DFT results

hexagonal Co2LiTl (No. 194) was studied in GGA-PBE, where its magnetic moment equals 0.67 μB per atom. YSc2InN4 (I-4m2) (+1.6% uniaxial strain along [110]) was studied in GGA-PBEsol, where its electron effective mass equals 0.29 electron masses.